Calculated properties

Formula, Space group, System, Functional, Remark, Result
tetragonal HfTiN2S, I4mm, (001) in-plane biaxial strain of -0.5%, DFT-HSE06, -, cell volume per atom 18.1 Å³/atom
tetragonal SnGeSi6, P-42m, (001) in-plane biaxial strain of +1.2%, DFT (LDA), -, calculated minimum direct energy gap 0.149 eV
monoclinic Ba2SrPbSe4, P2/m, -, WC, doubtful: it includes the strain energy of another functional's geometry, formation energy -1.68 eV per atom
In2SnI4, C2/m, at 0.5 GPa, DFT-HSE06, -, calculated minimum direct energy gap 1.489 eV
monoclinic BaBiO3, C2/m, -, DFT-r2SCAN, -, lowest zone-center optical phonon frequency (negative if imaginary) 52.09 cm-1
tetragonal MgTaRu2, P4/mmm, -, DFT-r2SCAN, -, cell volume per atom 15.3 Å³/atom
rhombohedral CaSc2HfO6, R-3, -, DFT-r2SCAN, -, calculated VBM–CBM gap 5.04 eV
rhombohedral CsErS2, R-3m, -, PBEsol+SOC, -, maximum local spin moment 2.607 Bohr magnetons; magnitude of the largest atomic orbital magnetic moment 4.022 Bohr magnetons
monoclinic BaHBrCl, Pm, "(001) plane strained biaxially by +1%, remaining dimensions unchanged", DFT-PBEsol, -, static εr 9.3
rhombohedral CdHgZn2S4, R3m, -4.5% strain applied along the [11-20] axis, DFT-PBEsol, without LO-TO splitting, highest Γ-point phonon frequency 336 cm-1
Mg3ZnO4, R-3m, -, DFT-HSE06, -, calculated minimum direct energy gap 5.225 eV
orthorhombic InGa3NP2As, Pmm2, (001) in-plane biaxial strain of +1.5%, evGW0@r2SCAN, -, calculated minimum direct energy gap 0.735 eV